At the DFT-HSE06 level, the ordered Sc0.6In0.2Al0.2N (0 1 0) surface in #44 (slab thickness = 4.5 Å) shows a calculated band gap Eg of 2.3 eV. At the revTPSS level, Ba2TiSnO6 in P4/mmm shows a calculated band gap Eg of 2.0 eV. According to HSE06@PBE, the rutile-type ZrO2 (1 0 0) surface (slab thickness = 4.9 Å) has a calculated band gap Eg of 6.0 eV. Experimentally, ZrO2 (phase not stated) has a band gap of 5.8 eV (gate oxide). According to HSE06@PBE, the (11-20) surface of In2AlSb3 in P3m1 (9.1 Å film) has a calculated band gap Eg of 1.3 eV. At the DFT-PBE level, the ZrN (10-10) surface in #194 (slab thickness = 13.8 Å) shows a calculated band gap Eg of 0.0 eV. In the lab, bulk ZrN (NaCl type, Fm-3m) shows a band gap of 0 eV (a metal, no gap). At the optB88-vdW level, NaAuPb in #69 shows a calculated band gap Eg of 0.0 eV. At the DFT (LDA) level, a 2D sheet of SnSTe in #6 (2 monolayers) shows a calculated band gap Eg of 0.0 eV. According to HSE06@PBE, CsLuS2 in P63/mmc has a calculated band gap Eg of 3.1 eV.